{"compound": "Si(100)-(2×1):H with one H bonded to each Si of every dimer", "system": "band of the umbrella of CH3 bonded to Al (2 modes per cell) at the reacting site after the step Si-H* + AlMe3 → Si-AlMe2* + CH4, 1.2 nm² cell", "method": "rev-vdW-DF2", "remark": "the product may have lower forms", "intensity-weighted centroid of the harmonic frequencies [cm-1]": 1173}